Q: What does HSE06 give for the (0001) surface plane of As2SSe2 (No. 166) (Se termination above As, from the bulk band edges)?
A: The ionisation energy is 5.32 eV.